Simulation summary

crystal  symmetry  case  method  remark  result
titanium copper silicide (Ti<sub>2</sub>Cu<sub>3</sub>Si)  P6<sub>3</sub>/mmc  (10-10) surface, 4.2 Å film  HSEsol  doubtful: the result may have an error that comes from the set-up or the analysis  maximum local spin moment 1.373 Bohr magnetons
Al<sub>2</sub>CuAsSe<sub>2</sub>  F222  -  DFT (r2SCAN)  -  V/N 22.0 Å³/atom
Sr2RuGa6  P-3  In substituting for Ga, 1 in 18  DFT (r2SCAN)  -  density of states N(E) averaged over approximately E<sub>F</sub> ± 0.4 eV 0.413 states/eV per atom
magnesium nickel boride (Mg<sub>2</sub>Ni<sub>3</sub>B)  R-3m  B<sub>i</sub><sup>0</sup> defect, 24-atom cell  mBEEF  -  density of states N(E) averaged over approximately E<sub>F</sub> ± 0.4 eV 0.379 states/eV per atom